Calculated properties

* P at the Σ5 (310)[001] symmetric tilt grain boundary in bcc W, one solute atom per 0.79 nm²: r²SCAN (remark: not checked against measurements) E_seg^FS (substitutional site in bulk W → most stable site on either fracture surface, negative = bound) -4.72 eV